* Ba2MgHfS5 (Cmc21): HSE06 computed band gap 2.12 eV
* IrPd3As8 (R-3): r²SCAN computed band gap 0.00 eV
* Sr2Ca3Sb3 (P6_3/mcm): HSE06 computed band gap 0.00 eV
* BaLa2Si6 (P6/mmm): r²SCAN computed band gap 0.00 eV
* CaPd4In2Sn (R-3m): r²SCAN computed band gap 0.00 eV
* PdPtGe (P6_3mc): HSE06 computed band gap 0.00 eV
* Ca3Co(CN)3 (P6_3/m): HSE06 computed band gap 1.68 eV
* ThI3Cl (C2/m): HSE06 computed band gap 3.41 eV
* Zn2SnSiAs4 (I-4): HSE06 computed band gap 1.37 eV
* HfNi2Al5 (I4/mmm): r²SCAN computed band gap 0.00 eV
* Ti3ZnAl2 (Cmmm): r²SCAN computed band gap 0.00 eV
* MnPa2S5 (Pbam): HSE06 computed band gap 0.48 eV